B2GP-PLYP-D3(BJ)//ωB97X-D3(BJ) predicts that the gas-phase ion-pair formation e⁻ + GeH3(NMe2) → GeH3⁻ + NMe2⁺ + e⁻ (remark: not checked against measurements; a ground state's spin is unsure; the ion is taken intact, though it has a lower isomer) has a thermochemical threshold energy at 0 K of 10.35 eV.

r2SCAN-D4//ωB97X-D3(BJ) gives the loss of H⁻ from HONO on gas-phase electron attachment to leave neutral NO₂ (parent molecule: nitrous acid) (remark: not checked against measurements) a thermochemical threshold energy at 0 K of 2.28 eV.

ωB97M-V//ωB97X-D3(BJ) predicts that the gas-phase dissociative ionization e⁻ + GeMe2I2 → GeMeI2⁺ + CH3 + 2 e⁻ (remark: not checked against measurements) has a thermochemical threshold energy at 0 K of 10.42 eV.

r2SCAN-D4//ωB97X-D3(BJ) gives the gas-phase dissociative electron attachment e⁻ + Ir(thd)(CO)2 → Ir(thd)(CO)⁻ + CO (thd: 2,2,6,6-tetramethyl-3,5-heptanedionato) (remark: not checked against measurements) a thermochemical threshold energy at 0 K of 1.49 eV.